First-principles data

rev-vdW-DF2 gives CH2OH adsorbed on Ir(111) precovered with 9.7 O per nm² (1.03 nm² cell) (remark: this method missed its lab check on clean surfaces; the layer rearranges into a higher form than its reference, and a lower one may exist; the search may have missed a lower arrangement of the layer) an E_form (ref. CH₄(g), H₂O(g), H₂(g)) of 1.25 eV and a shift in adsorption energy vs. the clean surface (positive if weaker) of 0.50 eV.
PBEsol ΔSCF on HSE06 geometries gives a Si atom (bonded to 2 O at 1.68 to 1.69 Å, 1 N at 1.71 Å and 1 Si at 2.36 Å; 1.4 Å from the defect's centre; 0.3 Å into the amorphous SiO2 from the interface) at an O vacancy (charge -2; 0.4 Å into the amorphous SiO2 from the interface) in a stack of SiO₂-covered Si₃N₄ (remark: atoms' shifts narrowly missed their lab check; one small model of the interface; the carrier is trapped on other atoms nearby; the frozen core made Si's shifts 12% too large in test molecules; includes this model's interface dipole) a silicon 2p binding energy minus its average over the interior of the amorphous Si₃N₄ lacking the defect of -1.77 eV, a ΔE_init(Si 2p) relative to the mean binding energy inside defect-free a-Si₃N₄ of -1.62 eV and a core-hole screening part of the silicon 2p XPS peak shift from the mean position inside the defect-free amorphous Si₃N₄ layer of -0.15 eV.
r2SCAN+rVV10 predicts that a surface F atom (bonded to Hf, and to Hf of the adsorbate; 0.5 Å above the adsorbate-free surface's top heavy atom) beside intact adsorbed HfCp(NMe2)3 on surface-fluorinated (-111)-oriented monoclinic HfO₂ (fluorine areal density 18.3 nm⁻²) (coverage 0.76 per nm²) (remark: the surface is metastable, as it has a lower form; a bond of the surface opens) has a d_F-Hf of 1.99 Å and a F(surface)-Hf(adsorbate) bond distance of 2.38 Å.
LAK on r2SCAN geometries predicts that a Ga atom (with a share of the trapped electrons; neighbours O at 1.91, 1.97 and 1.97 Å; nearest metal Zn at 2.44 Å; 1.59 Å from the defect) at an O vacancy (charge 0; the missing O was bonded to 1 Ga and 3 Zn; nearest metals Ga at 1.6 Å, Zn at 1.7 Å, Zn at 2.6 Å, Zn at 2.8 Å and Ga at 3.2 Å) in a-GaZnO (Ga:Zn = 1:5) (remark: such values missed their lab check; a learned potential made the glass) has a ⁷¹Ga quadrupole coupling constant (C_Q) of -28.6 MHz and a quadrupolar asymmetry parameter ηQ of 0.65.